First-principles data

Compound  Space group  Functional  Result
CaB3C3  P-62m  DFT-PBEsol  V/N 11.8 A^3/atom
LuI2Br  C2/m  r2SCAN+rVV10, averaged at 300 K  ⟨mh*⟩ 1.02 m_e
CsInF4  P4/mmm  DFT-r2SCAN  ρ 4.55 g/cm^3; E_compound − E_competing phases 20 meV/atom; cohesive energy Ec 4.02 eV atom⁻¹
TlPbTe2Cl2  Cmcm  r2SCAN+rVV10  formation energy -0.79 eV atom⁻¹